PBEsol run on HfWTi3C5 (No. 160), under 2 GPa pressure finished: volume = 10.3 Å³ per atom
MEAM (force field) run on Co2Pt (No. 63) finished: volume = 12.8 Å³ per atom